Calculated properties

1. Y₄Si₃GeO₁₄ (P2₁, No. 4): DFT-LDA (remark: doubtful: it includes the strain energy of another functional's geometry) E_f -3.46 eV atom⁻¹
2. ordered W₀.₇₅Mo₀.₂₅ (C2/m, No. 12), neutral W-site vacancy (site 3 of 3), supercell size: 32 atoms, chemical potential limit: Mo-rich: r²SCAN (remark: doubtful) E_f 3.47 eV
3. CoPSe (P21/c), (100) surface, 16.6 Å film: BEEF-vdW (remark: doubtful: it includes the strain energy of another functional's geometry) γ_surf 0.56 J/m²
4. PtFe₂ (I4₁/amd, No. 141), (001) slab, 16.9 Å thick layer: GGA-PBEsol magnetic moment per atom 1.96 μ_B/atom
5. Co4PtAl5 (P4/mmm), (110) surface, 4.0 Å film: HSE (remark: doubtful: the run may have ended in a false, metastable or unconverged electronic or spin state) E_vac − E_F 4.54 eV
6. Ga₆Ag (P4/mmm, No. 123), Al-on-Ga substitution (12-fold site), site fraction 1/24: PET-OMAD-S (machine-learned potential) ΔE_sub -0.08 eV
7. ZnAgYLa (P4mm, No. 99), (110) slab, 5.1 Å thick layer: EV93 theoretical bandgap energy 0.00 eV
8. ScVSb, (001) film, about 13 Å thick (on the ordered crystal's own axes): GGA-PBEsol DOS within ~0.2 eV of E_F 0.851 states/eV per atom
9. beta-ZrSi (Cmcm, No. 63): PBEsol+SOC DOS within ~0.4 eV of E_F 0.345 states/eV per atom
10. Pt3Cu2 (R-3m), neutral Pt-on-Cu antisite, 35-atom cell: r²SCAN mean outward displacement of first-shell atoms from the defect site 0.032 Å, maximum host-atom displacement Δr_max 0.068 Å
11. ordered In₀.₂Al₀.₈P (I4̄m2, No. 119), Cd-on-In substitution, site fraction 1/5: GGA-PBEsol (remark: doubtful) net magnetic moment of the simulation cell (spin only) 0.426 μ_B, maximum site-projected spin moment 0.031 μ_B
12. BaTiO3 (Amm2), Lu substituting for Ba, 1 in 8: r²SCAN (remark: doubtful: the result may have an error that comes from the set-up or the analysis) ⟨d⟩ from the doped site to its 12 NNs 2.753 Å
13. Zn₂Sc₂O₅ (P3̄m1, No. 164), neutral Zn-site vacancy, 36 atoms/cell: GGA-PBEsol net magnetic moment of the simulation cell (spin only) 2 μ_B, maximum site-projected spin moment 0.212 μ_B
14. rock-salt SrS (Fm-3m), neutral Sr vacancy, 32-atom cell, S-rich: r²SCAN E_f 3.24 eV
15. Al₂PdPt₂MnTi₂ (P4̄m2, No. 115), neutral Pt-site vacancy (next to 4 Al, 4 Pd and 4 Ti), 32-atom supercell, elemental reference states: optB88-vdW (remark: doubtful: it includes the strain energy of another functional's geometry) E_f 2.04 eV
16. InCsBr₂ (C2/c, No. 15): HSE (remark: doubtful: it relaxed to a cell whose proportions differ from the given one's by over 8%) cell volume per atom 45.4 Å^3/atom